Computed values

We ran BEEF-vdW on rescaled rev-vdW-DF2 geometries on a layer of atomic H on the stepped Mo(321) surface (10.8 H atoms/nm²) (remark: the same calculation in rev-vdW-DF2 missed its lab check on pure metals) and found that its mean adsorption energy per H atom (H taken from gaseous ½ H2, negative if exothermic) is -0.60 eV.